DFT results

crystal; symmetry; case; method; half the trace of the surface stress tensor (tensile positive) [N/m]
Sr2LaMg9(01-12) surface; R-3m, no. 166; outermost layer 3 Mg, subsurface Sr; r²SCAN; 0.5